Simulation summary

With DFT (r2SCAN), we obtain for an O atom (bonded to 1 In, 1 Ga and 1 Zn; 3.36 Å from the defect) at interstitial H (charge -1; as H on metal; nearest metals In at 1.7 Å, Zn at 2.7 Å, In at 2.7 Å, Zn at 3.9 Å and Ga at 3.9 Å) in a-InGaZnO4 at a low density of 5.53 g/cm³ (remark: not checked against measurements; a learned potential made the glass; usually not the lowest form at this charge; includes a lasting rearrangement of the glass; without the cell's charged background, about 0.2 eV higher per unit of positive charge; with the core hole its sign may differ) an initial-state O 1s binding-energy shift (relative to its element's mean in the defect-free film) of 0.00 eV and an initial-state O 1s binding-energy shift (relative to the same atom without the defect) of 0.13 eV.